Computed values

| crystal | symmetry | system | theory | result | measured |
|---|---|---|---|---|---|
| Zn2SeTe | P3m1 | - | HSE06@PBE | theoretical minimum direct energy gap 1.214 eV | ZnSe0.5Te0.5 (alloy, F-43m): band gap = 2.12 eV |
| ordered Sn0.5Si0.5O2 | C2, no. 5 | uniaxial [001] strain of +3% | HSE06@PBE | theoretical VBM–CBM gap 4.8 eV | - |
| Sn2HfS5Se | P3m1, no. 156 | - | rev-vdW-DF2 | D_calc 5.199 g/cc; avg. NN distance rNN 2.595 Å; lattice constant a 3.689 Å; unit-cell parameter c 17.76 Å; average of the 6 shortest interatomic distances from the Hf site 2.559 Å | - |
| tetragonal HfO2 | - | shear strain of +4.5% between the [100] and [001] directions | DFT (PBE) | strain energy per atom 0.454 meV/atom; shearing stress 0.262 GPa | - |